DFT results

Compound & Symmetry & System & Theory & Remark & Result \\
\hline
cubic AlFeCo$_2$ & Fm$\bar{3}$m & Ge replacing Al, 1 in 8 & HLE17 & doubtful & electronic DOS in a window of about ±0.4 eV centered on the Fermi energy 0.244 states/eV per atom; spin polarization near E$_F$ 32.14 % \\
orthorhombic NiHfSi$_3$ & Cmmm & (100) face, 5.8 Å film & r²SCAN & - & electronic DOS in a window of about ±0.2 eV centered on the Fermi energy 0.461 states/eV per atom \\
HfO$_2$ & - & (100) film, about 7 Å thick, with S for the outermost O & r²SCAN & - & work function φ 4.17 eV \\
2H-BaNiO3 & P63/mmc & Al substituting for Ni, 1 in 6 & r²SCAN & - & unit-cell edge length a 5.654 Å; unit cell dimension c 4.785 Å; doped-site bond distance d$_{avg}$, averaged over the 6 nearest neighbours 1.902 Å; relative change in volume per atom 0.286 % \\
tetragonal Co$_2$TiSc & P4/mmm & Nb replacing Sc, 1 in 8 & r²SCAN & doubtful & electronic DOS in a window of about ±0.4 eV centered on the Fermi energy 0.442 states/eV per atom; spin polarization near E$_F$ 61.64 %; total magnetic moment per cell 10.54 μB; max. atomic spin moment m$_s$ 1.319 μB \\
orthorhombic VMo$_3$Te$_8$ & Pmm2 & neutral interstitial vanadium, 24-atom cell, from the pure elements & LDA & doubtful: it includes the strain energy of another functional's geometry & formation energy E$_f$ -0.20 eV \\
tetragonal Cu$_2$AuMg & I4/mmm & (100) face, 5.8 Å film & HSEsol+SOC & doubtful: the k-mesh, or the interpolation on it, may be too coarse & work function φ 4.25 eV \\
PtSnO$_4$ & - & neutral O-site vacancy (next to 1 Pt and 2 Sn) in a sheet, 36-atom cell & r²SCAN & doubtful & ionisation energy 7.32 eV \\
Ac2CoSnO6 & C2/m & - & SOGGA & not the ground state & max. atomic spin moment m$_s$ 2.532 μB \\
monoclinic Ni$_5$O$_8$ & C2/m & - & PBEsol+DMFT & not the ground state & maximum long-time d-shell magnetic moment in the paramagnetic phase 1.758 μB; largest instantaneous d-electron local moment 1.859 μB \\
monoclinic V$_4$Li$_2$Na$_2$Se$_5$S$_3$ & Cm & - & HSE06 & - & mass density 4.710 g/cm3; average nearest-neighbor distance ⟨d$_{NN}$⟩ 2.487 Å; unit-cell edge length a 28.13 Å; cell parameter along the b axis 3.341 Å; unit cell dimension c 5.783 Å; lattice parameter β (conventional cell) 101.8 deg \\
monoclinic Nb$_4$Ta$_2$CN$_5$ & C2/m & (100) face, 16.9 Å film & PBEsol & - & work function φ 3.71 eV \\